Calculated properties

compound	symmetry	system	theory	remark	result
Co-Ni-Zn-Sn compound CoNiZnSn	P4mm, #99	-1.2% biaxial strain in the (001) plane	DFT-PBE	-	lattice strain perpendicular to the (001) planes 1.431 %
W4SeTe7	Pm, #6	+1.5% biaxial strain in the (001) plane	r2SCAN+D3(BJ)	-	mean atomic volume 25.8 Å3/atom
cadmoselite (cadmium selenide)	-	-0.8% biaxial strain in the (11-20) plane	bond-order (force field)	without LO-TO splitting	highest optical phonon frequency at Γ 231 cm^-1
Cu3Au-type La3In	-	-	r2SCAN+SOC	-	density of states N(E) averaged over approximately EF ± 0.2 eV 1.378 states/eV per atom; mean magnitude of the group velocity on the Fermi surface 2.914 10⁵ m/s
zinc silicon nitride	P3m1, #156	at 6 GPa	DFT-r2SCAN	-	theoretical band-gap energy 1.00 eV
FeSe	P4/nmm	+1.5% uniaxial strain along [110]	optB88-vdW	doubtful	lowest Γ-point phonon frequency excluding acoustic modes (imaginary reported as negative) 139.7 cm^-1
TiCo2Pd	P4mm	-	MACE-MPA-0 (machine-learned potential)	-	ΔEf -0.16 eV atom⁻¹
hafnium zirconium oxide (HfZr3O8)	Immm, #71	-	SevenNet-l3i5 (machine-learned potential)	without LO-TO splitting	highest optical phonon frequency at Γ 752 cm^-1